At the DFT-PBEsol level, TiMo$_2$AlC$_2$ MAX phase shows an average volume per atom of 11.9 Å³ per atom. According to r2SCAN+rVV10, COSe [R3m] has an average volume per atom of 22.0 Å³ per atom.